First-principles data

ZrO2 (space group Pca21), polar orthorhombic structure, axes b < c < a, in tension along [010], other stresses relaxed; DFT (r2SCAN); minimum eigenvalue of the acoustic tensor at 12.5% tensile strain 8.3 GPa